Computed values

| crystal | space group | case | functional | remark | calculated electronic band gap [eV] |
|---|---|---|---|---|---|
| orthorhombic lead tin selenide (Pb₃Sn₂Se₅) | Immm | (010) surface plane, 9.1 Å thick | r2SCAN | - | 0.8 |
| Cs2CdAsH | P21/m | (100) surface, 21.7 Å film | optB88-vdW | doubtful: the k-points may have missed a band edge, or a crossing of bands | 1.5 |
| trigonal Ta-W-Mo compound Ta₄W₂Mo₃ | P3̄m1 | (101̄0) surface plane, 15.6 Å thick | HSE06 | - | 0.0 |
| monoclinic Hg₆SeSTe₄ | Cm | - | r2SCAN | - | 0.0 |
| cubic CoAsTe | P2₁3 | (001) surface plane, 14.8 Å thick | HISS | - | 1.3 |
| La3Bi7 | - | (010) film, about 13 Å thick, with As for the outermost Bi | HSE06 | - | 0.0 |
| hexagonal niobium ruthenium germanide (NbRuGe) | P6̄m2 | (112̄0) surface plane, 6.4 Å thick | HSE12 | - | 0.0 |
| hexagonal Rh-Al compound RhAl₃ | P6₃/mmc | (0001) surface plane, 7.7 Å thick | OFR2 | - | 0.0 |
| RuPdO4 | - | (010) film, about 10 Å thick ({110} on the underlying tetragonal axes), with S for the outermost O | PBEsol | - | 0.0 |
| Sr-Pd-Bi compound SrPd₅Bi₂ | - | (001)-oriented slab, ~12 Å thick, indexed on the ordered crystal's axes, outermost Bi replaced by Pb | HSE06 | - | 0.0 |
| monoclinic ordered Bi₂S₂.₅Se₀.₅ | C2/m | (010) surface plane, 4.0 Å thick | HSE12s | - | 2.1 |
| tetragonal Ni-Au compound NiAu₂ | I4/mmm | (110) surface plane, 4.0 Å thick | PBEsol+DMFT | - | 0.0 |
| rhombohedral Ba-Ir-Ga compound BaIrGa₂ | R3̄m | (112̄0) surface plane, 6.4 Å thick | HSE06 | - | 0.0 |
| tetragonal platinum antimonide (Pt₈Sb) | I4/mmm | (110) surface plane, 11.9 Å thick | HSE06 | - | 0.0 |
| monoclinic NiPS | P2₁/c | (010) surface plane, 5.5 Å thick | HSE12s | doubtful | 0.3 |
| Ir-Co compound IrCo | - | (010)-oriented slab, thickness ≈ 8 Å, indexed as {0001} in the underlying hexagonal cell | HSE06 | - | 0.0 |
| Ca3SnSe4 | P4/mmm | (110) surface, 8.8 Å film | HSE06 | - | 1.3 |
| monoclinic BaCoTe₂O₈ | C2/m | - | HISS | - | 3.3 |
| monoclinic Y-Pt-In compound YPt₂In | P2₁/m | (010) surface plane, 4.4 Å thick | HSE06 | - | 0.0 |
| orthorhombic GaAlNAs | Pmn2₁ | - | PBEsol+D3(BJ) | - | 0.0 |
| hexagonal potassium copper telluride (KCuTe) | P6₃/mmc | - | r2SCAN | - | 1.1 |
| Ag8In2Ga | C2/m | - | PBEsol | - | 0.0 |
| trigonal Mg₂Al₂Se₃Te₂ | P3̄m1 | 2D form, 2-layer-thick film | rVV10 | - | 1.6 |
| Ta-Fe-Co compound Ta₂Fe₃Co | - | (101̄0)-oriented slab, slab thickness of about 12 Å, surface indexed in the ordered cell | HSE03 | - | 0.0 |